Ba3Cu2O5 in P2221 by r2SCAN meta-GGA → theoretical density 5.70 g/cm3, ΔE vs. competing phases 110 meV atom⁻¹, E$_{coh}$ per atom 4.76 eV atom⁻¹
Ca5YNi3O12 in C2 by r2SCAN meta-GGA → maximum atomic magnetic moment μ$_{max}$ 1.88 μ_B, volume magnetization μ$_{0M}$ 0.00 T, energy of the lowest non-ferromagnetic order relative to the ferromagnetic state -4 meV per magnetic atom
MgMn$_{2}$Rh$_{2}$P$_{4}$ in No. 63 by r2SCAN+rVV10 → heat of formation -0.62 eV atom⁻¹
CuVF$_{3}$ in No. 99 by r2SCAN+U → calculated band gap 0.00 eV
AgBiRuO$_{4}$ in No. 4 by r2SCAN+rVV10 → maximum atomic magnetic moment μ$_{max}$ 1.28 μ_B, volume magnetization μ$_{0M}$ 0.02 T, modulus of the electron spin polarization P(E$_{F}$) 20 %
(112) Cs$_{4}$AgSb$_{2}$Cl$_{12}$ surface in No. 123 by r2SCAN meta-GGA → surface formation energy 0.16 J/m²
NiMnS$_{2}$ in No. 194 by r2SCAN+rVV10 → maximum atomic magnetic moment μ$_{max}$ 4.18 μ_B, volume magnetization μ$_{0M}$ 0.00 T, energy of the lowest non-ferromagnetic order relative to the ferromagnetic state -77 meV per magnetic atom
Na3Os5Pb2 in P-3m1 by r2SCAN meta-GGA → heat of formation -0.04 eV atom⁻¹
GdCu$_{2}$O$_{4}$ in No. 15 by r2SCAN+U → net spin moment 0.00 Bohr magnetons per atom
(001) Cu(SCN)$_{2}$ surface in No. 2 by r2SCAN+rVV10 → surface formation energy 0.12 J/m²
(0001) ScTaN$_{2}$ surface in No. 194 by r2SCAN meta-GGA → surface formation energy 3.19 J/m²
Ga$_{2}$SiTe$_{5}$ in No. 4 by r2SCAN+rVV10 → cell volume per atom 31.6 A^3/atom